DFT results

1. orthorhombic Pt4CuAl intermetallic (space group Cmmm, No. 65), (0 0 1)-oriented surface: PBEsol E_surf 2.22 J/m2
2. TiRh3Al2 (space group Cmme): r2SCAN magnetization M 0.00 Bohr magnetons per atom